Simulation summary

Compound  Symmetry  Method  Width of the photon-energy range with hyperbolic dispersion [eV]  Average imaginary part of the interband relative permittivity (800–2500 nm)
Pd4Cu3As2  P-3m1  r²SCAN  0.00  31
Sc6MoBi2  P-62m  r²SCAN  0.00  30
Zn  P63/mmc  r²SCAN  0.00  12
Ca2NiCuGa  Imm2  r²SCAN  0.00  30
MgHfZn6  Amm2  r²SCAN  0.00  43
AuGeTe  Pca21  r²SCAN  0.00  31
CaNi4P2  R-3m  r²SCAN  0.00  24
Hf2Ni4ZnIn  P-3m1  r²SCAN  0.00  27
Mg3Cu2Ga4  C2/m  r²SCAN  0.00  47
Sc4ZrPd  P4/mmm  r²SCAN  0.00  41
Hf3Pd  Cmcm  r²SCAN  0.00  43
Nd2Ni7P4  Pmn21  r²SCAN  0.00  36
La3NiPt2Zn3  P-62m  r²SCAN  0.00  42
NiSnTe4  P2/m  r²SCAN+rVV10  0.00  42
ordered Hf0.125Zr0.875  Immm  r²SCAN  0.00  50
Zr4AsP2  Cmcm  r²SCAN  0.00  41